Simulation summary

Within r²SCAN+rVV10, Ru(EtCp)2 adsorbed on α-cristobalite SiO2(101) with 2.4 OSiMe3 and 2.4 OH per nm² (molecular adsorption, coverage 0.61 nm⁻²) (remark: one of several forms of this termination) is found to have a total Bader charge summed over the adsorbate atoms, net of nuclear charge of 0.01 e and an adsorption-induced vacuum level shift of 0.02 eV.
Within r²SCAN+rVV10, Mg-V co-doped wurtzite AlN with 4.17% Mg and 2.08% V on the cation sites (zero pressure, one Al45Mg2VN48 SQS) (remark: not checked against measurements) is found to have a lattice constant a of 3.117 Å and a lattice constant c of 4.980 Å.